Relaxed structures from a DFT study of interstitial Li at the Ga core of the Lomer edge dislocation in GaAs (F-43m)

They can include metastable forms and reference structures, such as a clean host or a free molecule. Learned potentials proposed many of the starting structures, and made any amorphous part.

The defect in the dipole's cell (As280Ga280Li, charge +3), relaxed in r2SCAN:
561
Lattice="19.9079 -20.1493 -2.0116 19.9108 20.1493 1.9971 0 0 16.0337" pbc="T T T"
Ga 19.94 -18.003 -0.009
As 22.033 -16.558 -0.009
As 18.068 -16.511 -0.008
Ga 24.434 -12.274 -0.012
Ga 20.442 -12.249 -0.008
Ga 16.547 -12.146 -0.006
Ga 12.632 -11.985 -0.005
As 26.509 -10.873 -0.012
As 18.532 -10.756 -0.007
As 22.454 -10.811 -0.01
As 10.615 -10.681 -0.005
As 14.639 -10.683 -0.006
Ga 8.627 -6.684 -0.004
Ga 12.604 -6.684 -0.006
Ga 16.506 -6.567 -0.005
Ga 20.381 -6.482 -0.008
Ga 24.386 -6.467 -0.01
Ga 28.471 -6.369 -0.011
Ga 32.579 -6.369 -0.012
As 10.615 -5.375 -0.01
As 6.726 -5.226 -0.004
As 14.504 -5.227 -0.006
As 18.363 -5.044 -0.009
As 22.324 -5.029 -0.009
As 26.359 -4.971 -0.01
As 34.69 -4.972 -0.012
As 30.525 -4.849 -0.011
Ga 9.399 -1.215 -0.01
Ga 11.832 -1.216 -0.009
Ga 5.529 -0.817 -0.008
Ga 15.701 -0.817 -0.012
Ga 1.522 -0.744 -0.002
Ga 19.709 -0.744 -0.008
Ga 23.737 -0.699 -0.009
Ga 37.313 -0.699 -0.014
Ga 27.824 -0.62 -0.01
Ga 33.226 -0.619 -0.012
As 19.545 -19.401 1.997
Ga 18.29 -15.097 1.996
Ga 22.254 -15.135 1.995
As 20.326 -13.67 1.996
As 24.341 -13.727 1.994
As 16.476 -13.521 1.998
Ga 18.538 -9.366 1.997
Ga 22.463 -9.368 1.995
Ga 26.505 -9.383 1.993
Ga 30.525 -9.383 1.991
Ga 10.615 -9.343 1.998
Ga 14.632 -9.342 1.998
As 8.605 -8.027 1.996
As 12.625 -8.026 1.995
As 16.581 -7.939 1.994
As 20.476 -7.904 1.995
As 24.467 -7.927 1.994
As 28.512 -7.866 1.993
Ga 10.616 -4.046 1.989
Ga 6.826 -3.868 1.998
Ga 14.406 -3.868 1.997
Ga 18.186 -3.637 1.994
Ga 22.145 -3.6 1.995
Ga 26.229 -3.518 1.994
Ga 34.822 -3.518 1.992
Ga 30.525 -3.356 1.993
As 8.791 -2.527 1.977
As 12.441 -2.528 1.978
As 5.104 -2.223 1.988
As 16.127 -2.223 1.984
As 20.06 -2.15 1.995
As 24.065 -2.117 1.995
As 36.985 -2.117 1.99
As 28.227 -2.021 1.994
As 32.824 -2.021 1.992
Ga 8.129 1.943 1.963
Ga 13.104 1.939 1.962
Ga 4.034 2.106 1.995
Ga 17.197 2.106 1.99
Ga 21.2 2.146 1.995
Ga 25.133 2.204 1.996
Ga 35.918 2.205 1.99
Ga 28.793 2.682 1.994
Ga 32.257 2.682 1.992
As 10.617 3.142 1.988
As 6.215 3.493 1.999
As 15.016 3.492 1.997
As 19.106 3.591 1.997
As 23.072 3.638 1.997
As 26.77 3.933 1.994
As 34.28 3.933 1.992
As 30.525 4.279 1.993
Ga 8.601 7.748 1.996
Ga 12.631 7.747 1.996
Ga 16.707 7.875 1.996
Ga 20.699 7.899 1.996
Ga 24.593 8.004 1.995
Ga 28.509 8.165 1.994
As 10.616 9.26 1.999
As 14.631 9.276 1.998
As 18.687 9.338 1.998
As 22.608 9.394 1.995
As 26.502 9.467 1.994
Ga 24.636 13.583 1.995
Ga 16.756 13.682 1.999
Ga 20.76 13.667 1.997
As 18.817 15.121 1.997
As 22.778 15.105 1.994
Ga 9.371 -1.236 3.948
Ga 11.858 -1.237 3.948
Ga 19.941 -18.003 4
As 22.037 -16.558 4
As 18.069 -16.51 4.001
Ga 24.435 -12.275 4
Ga 20.443 -12.25 4.001
Ga 16.549 -12.148 4.002
Ga 12.632 -11.985 4.003
As 26.51 -10.874 3.999
As 18.533 -10.756 4.002
As 22.455 -10.811 4
As 10.615 -10.68 4.003
As 14.64 -10.685 4
Ga 8.627 -6.698 4.002
Ga 12.604 -6.697 4
Ga 16.52 -6.581 4
Ga 20.386 -6.486 3.999
Ga 24.388 -6.468 3.999
Ga 28.472 -6.37 3.998
Ga 32.578 -6.37 3.997
As 10.615 -5.382 3.992
As 6.72 -5.246 3.989
As 14.511 -5.247 3.988
As 18.367 -5.048 3.997
As 22.326 -5.03 3.999
As 26.36 -4.972 3.998
As 34.689 -4.972 3.996
As 30.525 -4.849 3.997
Ga 5.489 -0.849 3.994
Ga 15.742 -0.85 3.99
Ga 1.518 -0.749 4.006
Ga 19.713 -0.749 3.999
Ga 23.738 -0.7 3.999
Ga 37.312 -0.7 3.994
Ga 27.824 -0.62 3.998
Ga 33.226 -0.62 3.996
As 7.726 0.548 3.99
As 13.504 0.546 3.989
As 3.662 0.706 4.005
As 17.569 0.706 3.998
As 21.594 0.748 4
As 25.627 0.818 4
As 35.424 0.819 3.994
Li 10.614 1.299 3.984
As 29.283 1.346 3.998
As 31.767 1.346 3.997
Ga 10.614 4.705 3.987
Ga 6.4 4.938 4
Ga 14.832 4.937 3.998
Ga 18.886 5.014 4
Ga 22.851 5.052 4
Ga 26.679 5.303 3.998
Ga 34.372 5.303 3.996
Ga 30.526 5.575 3.997
As 8.574 6.241 4.002
As 12.657 6.239 4.001
As 16.798 6.422 4.002
As 20.814 6.479 4.001
As 24.664 6.629 3.998
As 28.515 6.835 3.998
As 32.536 6.835 3.996
Ga 14.637 10.766 4.003
Ga 18.679 10.781 4.002
Ga 22.603 10.784 3.999
Ga 26.509 10.807 3.998
As 16.674 12.222 4.003
As 20.665 12.245 4
As 24.56 12.211 3.995
As 12.63 12.283 4.004
Ga 18.997 16.549 4.001
Ga 22.956 16.512 3.998
As 21.082 18 3.999
As 8.806 -2.58 5.928
As 12.426 -2.581 5.928
As 19.542 -19.4 6.006
Ga 18.291 -15.097 6.006
Ga 22.257 -15.136 6.006
As 20.328 -13.671 6.005
As 24.346 -13.731 6.004
As 16.476 -13.521 6.007
Ga 18.54 -9.368 6.007
Ga 22.463 -9.368 6.004
Ga 26.505 -9.383 6.003
Ga 30.525 -9.384 6.003
Ga 10.615 -9.348 6.009
Ga 14.638 -9.349 6.005
As 8.601 -8.035 6.004
As 12.629 -8.035 6.002
As 16.582 -7.941 6.007
As 20.477 -7.904 6.005
As 24.467 -7.927 6.003
As 28.512 -7.867 6.002
Ga 10.616 -4.122 6.033
Ga 6.788 -3.907 5.995
Ga 14.444 -3.907 5.993
Ga 18.196 -3.65 6.003
Ga 22.148 -3.603 6.004
Ga 26.229 -3.519 6.002
Ga 34.822 -3.519 6
Ga 30.525 -3.357 6.001
As 5.099 -2.228 6.007
As 16.133 -2.228 6.003
As 20.061 -2.151 6.004
As 24.065 -2.117 6.004
As 36.984 -2.117 5.999
As 28.227 -2.021 6.002
As 32.823 -2.021 6
Ga 8.147 1.954 5.984
Ga 13.085 1.953 5.981
Ga 4.04 2.106 6.006
Ga 17.192 2.105 6.001
Ga 21.199 2.146 6.004
Ga 25.132 2.205 6.004
Ga 35.919 2.205 5.999
Ga 28.793 2.682 6.002
Ga 32.257 2.682 6.001
As 10.616 3.155 6.003
As 6.224 3.495 6.008
As 15.007 3.494 6.006
As 19.103 3.591 6.006
As 23.071 3.639 6.005
As 26.77 3.933 6.002
As 34.28 3.933 6
As 30.525 4.279 6.001
Ga 8.603 7.748 6.008
Ga 12.63 7.747 6.006
Ga 16.706 7.874 6.008
Ga 20.698 7.899 6.005
Ga 24.591 8.001 6.003
Ga 28.509 8.164 6.002
As 10.616 9.261 6.008
As 14.63 9.275 6.008
As 18.686 9.337 6.007
As 22.608 9.394 6.003
As 26.5 9.464 6
Ga 24.623 13.568 6.001
Ga 16.754 13.681 6.007
Ga 20.756 13.663 6.004
As 18.815 15.12 6.005
As 22.774 15.101 6
Ga 19.944 -18.003 8.011
As 22.041 -16.559 8.009
As 18.071 -16.51 8.009
Ga 20.444 -12.25 8.01
Ga 24.435 -12.276 8.009
Ga 16.549 -12.148 8.011
Ga 12.633 -11.986 8.012
As 26.511 -10.876 8.007
As 18.533 -10.757 8.011
As 22.455 -10.812 8.008
As 10.615 -10.682 8.014
As 14.64 -10.684 8.012
Ga 8.605 -6.718 8.015
Ga 12.626 -6.718 8.013
Ga 16.518 -6.578 8.011
Ga 20.386 -6.487 8.01
Ga 24.388 -6.469 8.008
Ga 28.472 -6.37 8.006
Ga 32.579 -6.37 8.005
As 10.615 -5.431 8.018
As 6.722 -5.236 8.015
As 14.509 -5.236 8.013
As 18.367 -5.047 8.012
As 22.326 -5.03 8.009
As 26.36 -4.972 8.007
As 34.69 -4.972 8.005
As 30.525 -4.849 8.006
Ga 8.776 -1.471 8.02
Ga 12.459 -1.472 8.02
Ga 1.509 -0.751 8.017
Ga 5.456 -0.848 8.021
Ga 15.776 -0.848 8.018
Ga 19.722 -0.752 8.011
Ga 23.74 -0.7 8.008
Ga 37.311 -0.7 8.003
Ga 27.825 -0.62 8.007
Ga 33.226 -0.619 8.005
As 7.701 0.617 8.027
As 13.532 0.617 8.024
As 3.645 0.716 8.018
As 17.586 0.716 8.013
As 21.597 0.749 8.009
As 25.628 0.819 8.009
As 35.423 0.819 8.003
As 29.283 1.346 8.006
As 31.767 1.346 8.005
Ga 6.405 4.932 8.023
Ga 14.827 4.931 8.02
Ga 18.884 5.013 8.011
Ga 22.85 5.052 8.009
Ga 26.678 5.303 8.007
Ga 34.373 5.303 8.005
Ga 30.526 5.575 8.006
As 8.578 6.235 8.012
As 12.653 6.234 8.011
As 16.794 6.418 8.012
As 20.813 6.478 8.01
As 24.663 6.629 8.007
As 28.515 6.835 8.006
As 32.536 6.835 8.005
Ga 14.637 10.766 8.013
Ga 18.678 10.78 8.011
Ga 22.601 10.782 8.009
Ga 26.504 10.8 8.005
As 16.674 12.222 8.012
As 20.664 12.245 8.009
As 24.559 12.209 8.007
As 12.629 12.282 8.013
Ga 18.994 16.546 8.01
Ga 22.946 16.5 8.007
As 21.081 17.999 8.008
Ga 10.615 4.692 8.052
As 19.546 -19.401 10.014
Ga 18.291 -15.097 10.014
Ga 22.256 -15.135 10.014
As 20.327 -13.671 10.013
As 24.344 -13.73 10.012
As 16.476 -13.521 10.016
Ga 18.539 -9.366 10.014
Ga 22.463 -9.368 10.012
Ga 26.505 -9.384 10.011
Ga 30.525 -9.385 10.011
Ga 10.615 -9.347 10.017
Ga 14.637 -9.348 10.019
As 8.601 -8.034 10.026
As 12.629 -8.033 10.024
As 16.581 -7.939 10.017
As 20.477 -7.904 10.015
As 24.467 -7.927 10.012
As 28.512 -7.867 10.01
Ga 10.616 -4.104 9.995
Ga 6.791 -3.9 10.032
Ga 14.44 -3.9 10.03
Ga 18.191 -3.643 10.019
Ga 22.147 -3.602 10.013
Ga 26.229 -3.518 10.011
Ga 34.822 -3.518 10.009
Ga 30.525 -3.357 10.01
As 5.101 -2.222 10.035
As 16.13 -2.222 10.032
As 20.06 -2.15 10.017
As 24.065 -2.117 10.013
As 36.985 -2.117 10.008
As 28.227 -2.021 10.011
As 32.824 -2.021 10.009
Ga 4.05 2.109 10.032
Ga 17.182 2.109 10.026
Ga 21.196 2.146 10.015
Ga 25.131 2.205 10.013
Ga 35.92 2.205 10.007
Ga 28.792 2.682 10.011
Ga 32.258 2.682 10.01
As 10.616 3.138 10.034
As 6.244 3.483 10.023
As 14.988 3.482 10.02
As 19.098 3.59 10.015
As 23.069 3.638 10.013
As 26.769 3.933 10.011
As 34.281 3.933 10.009
As 30.525 4.279 10.01
Ga 8.603 7.743 10.023
Ga 12.63 7.742 10.022
Ga 16.706 7.873 10.017
Ga 20.698 7.899 10.014
Ga 24.591 8.002 10.012
Ga 28.508 8.163 10.011
As 10.616 9.258 10.018
As 14.629 9.273 10.016
As 18.685 9.337 10.015
As 22.607 9.393 10.013
As 26.5 9.465 10.012
Ga 24.624 13.571 10.012
Ga 16.754 13.68 10.016
Ga 20.756 13.663 10.015
As 18.815 15.119 10.015
As 22.774 15.102 10.015
As 8.801 -2.57 10.112
As 12.43 -2.57 10.113
Ga 8.2 1.957 10.077
Ga 13.032 1.956 10.074
Ga 19.943 -18.002 12.018
As 22.038 -16.559 12.017
As 18.069 -16.511 12.018
Ga 24.434 -12.274 12.015
Ga 20.442 -12.249 12.017
Ga 16.549 -12.148 12.02
Ga 12.632 -11.985 12.021
As 26.51 -10.875 12.016
As 18.532 -10.755 12.019
As 22.454 -10.811 12.016
As 10.615 -10.68 12.023
As 14.64 -10.686 12.022
Ga 8.628 -6.691 12.025
Ga 12.602 -6.69 12.024
Ga 16.516 -6.577 12.022
Ga 20.384 -6.484 12.019
Ga 24.387 -6.467 12.015
Ga 28.471 -6.37 12.014
Ga 32.579 -6.37 12.013
As 10.615 -5.373 12.032
As 6.721 -5.24 12.04
As 14.509 -5.24 12.038
As 18.366 -5.046 12.023
As 22.325 -5.029 12.018
As 26.36 -4.972 12.015
As 34.69 -4.972 12.013
As 30.525 -4.849 12.014
Ga 5.525 -0.818 12.036
Ga 15.706 -0.818 12.032
Ga 1.522 -0.744 12.027
Ga 19.709 -0.745 12.02
Ga 23.737 -0.699 12.017
Ga 37.313 -0.699 12.012
Ga 27.824 -0.62 12.015
Ga 33.227 -0.619 12.013
As 7.729 0.544 12.037
As 13.501 0.544 12.035
As 3.664 0.702 12.027
As 17.567 0.702 12.021
As 21.593 0.748 12.018
As 25.627 0.819 12.017
As 35.424 0.819 12.011
As 29.283 1.346 12.015
As 31.767 1.346 12.014
Ga 10.616 4.679 12.039
Ga 6.403 4.932 12.028
Ga 14.829 4.932 12.026
Ga 18.885 5.014 12.02
Ga 22.85 5.052 12.018
Ga 26.678 5.303 12.016
Ga 34.373 5.302 12.013
Ga 30.526 5.575 12.014
As 8.579 6.233 12.025
As 12.653 6.232 12.024
As 16.796 6.419 12.02
As 20.814 6.478 12.018
As 24.664 6.629 12.016
As 28.515 6.834 12.016
As 32.536 6.834 12.014
Ga 14.636 10.764 12.021
Ga 18.679 10.781 12.019
Ga 22.602 10.784 12.017
Ga 26.504 10.801 12.019
As 16.674 12.221 12.02
As 20.664 12.245 12.019
As 24.56 12.211 12.017
As 12.629 12.282 12.021
Ga 18.995 16.548 12.019
Ga 22.951 16.506 12.022
As 21.081 17.999 12.02
Ga 9.401 -1.181 12.078
Ga 11.83 -1.181 12.079
As 19.546 -19.402 14.022
Ga 18.29 -15.097 14.022
Ga 22.254 -15.135 14.019
As 20.326 -13.67 14.021
As 24.342 -13.728 14.019
As 16.476 -13.521 14.024
Ga 18.537 -9.364 14.024
Ga 22.462 -9.367 14.02
Ga 26.503 -9.382 14.018
Ga 30.525 -9.383 14.017
Ga 10.615 -9.342 14.027
Ga 14.632 -9.341 14.024
As 8.605 -8.025 14.028
As 12.625 -8.025 14.027
As 16.58 -7.937 14.027
As 20.475 -7.904 14.022
As 24.466 -7.926 14.02
As 28.512 -7.866 14.019
Ga 10.616 -4.028 14.031
Ga 6.83 -3.859 14.032
Ga 14.401 -3.859 14.03
Ga 18.181 -3.632 14.023
Ga 22.144 -3.599 14.021
Ga 26.228 -3.518 14.019
Ga 34.823 -3.518 14.017
Ga 30.525 -3.356 14.018
As 8.789 -2.514 14.034
As 12.443 -2.516 14.034
As 5.106 -2.217 14.029
As 16.125 -2.216 14.025
As 20.059 -2.149 14.023
As 24.065 -2.117 14.021
As 36.985 -2.116 14.016
As 28.227 -2.021 14.019
As 32.824 -2.021 14.017
Ga 8.177 1.941 14.035
Ga 13.054 1.941 14.033
Ga 4.045 2.108 14.03
Ga 17.188 2.108 14.025
Ga 21.197 2.147 14.022
Ga 25.132 2.205 14.021
Ga 35.919 2.205 14.016
Ga 28.792 2.682 14.019
Ga 32.257 2.682 14.018
As 10.615 3.119 14.022
As 6.234 3.481 14.026
As 14.997 3.48 14.024
As 19.102 3.59 14.023
As 23.071 3.638 14.022
As 26.77 3.933 14.019
As 34.28 3.932 14.017
As 30.525 4.279 14.018
Ga 8.602 7.744 14.025
Ga 12.631 7.743 14.025
Ga 16.707 7.874 14.023
Ga 20.699 7.9 14.022
Ga 24.591 8.002 14.021
Ga 28.509 8.164 14.02
As 10.616 9.258 14.026
As 14.63 9.274 14.025
As 18.687 9.338 14.023
As 22.608 9.395 14.021
As 26.5 9.464 14.023
Ga 24.626 13.573 14.023
Ga 16.755 13.681 14.024
Ga 20.758 13.665 14.024
As 18.816 15.12 14.023
As 22.775 15.103 14.026
As 7.736 0.532 16.02
As 13.494 0.532 16.017
As 3.663 0.7 16.03
As 17.567 0.7 16.024
As 21.594 0.747 16.025
As 25.627 0.818 16.025
As 35.424 0.819 16.02
As 29.283 1.346 16.023
As 31.767 1.346 16.022
Ga 10.616 4.686 15.987
Ga 6.398 4.932 16.023
Ga 14.834 4.931 16.02
Ga 18.886 5.014 16.025
Ga 22.851 5.052 16.026
Ga 26.679 5.303 16.024
Ga 34.372 5.303 16.021
Ga 30.526 5.575 16.023
As 8.576 6.232 16.03
As 12.655 6.231 16.029
As 16.797 6.42 16.027
As 20.815 6.478 16.026
As 24.664 6.629 16.025
As 28.515 6.834 16.024
As 32.536 6.834 16.022
Ga 14.638 10.767 16.028
Ga 18.68 10.782 16.027
Ga 22.604 10.785 16.026
Ga 26.509 10.808 16.024
As 16.675 12.223 16.028
As 20.665 12.246 16.027
As 24.561 12.212 16.028
As 12.63 12.283 16.029
Ga 22.961 16.518 16.027
Ga 18.998 16.55 16.027
As 21.082 18 16.026
